- Hf2MoCo6Al3 (space group P4/mmm), +3.6% biaxial strain in the (001) plane, other dimensions held: PBEsol theoretical band gap 0.00 eV
- Na2AgTlF6 (space group R3), -1% (11-20) biaxial strain: PBEsol theoretical band gap 0.76 eV
- FeAs3O7 (space group C2221): PBEsol (remark: not the ground state) theoretical band gap 0.00 eV
- Ni2N (space group P42/mnm): HSE06 theoretical band gap 0.00 eV